Calculated properties

compound	case	method	nearest-neighbour distance dNN of Si (neighbour: O), charge 0 [angstrom]	off-center displacement of Si (charge state 0) [angstrom]	nearest-neighbour distance dNN of Si (neighbour: Al), charge -2 [angstrom]	off-center displacement of Si (charge state -2) [angstrom]
rhombohedral perovskite lanthanum aluminate	Si at the O position	DD-RSH-CAM	1.83	0.23	2.19	0.02